DFT results

## reduced-density amorphous InGaZnO4 (ρ = 5.53 g cm⁻³), O atom (bonded to 2 In and 1 Ga; 2.61 Å from the defect) at interstitial H (charge -1; as a hydroxyl; nearest metals In at 2.5 Å, Ga at 2.5 Å, Ga at 2.6 Å, Zn at 2.6 Å and In at 3.1 Å)
r2SCAN meta-GGA results
remark: such values missed their lab check; a learned potential made the glass; metals trap two of the electrons, and in HSE06 such forms are almost never as stable as charge +1; includes a lasting rearrangement of the glass
quadrupole coupling C_Q of ¹⁷O: 5.14 MHz
field-gradient asymmetry η: 0.53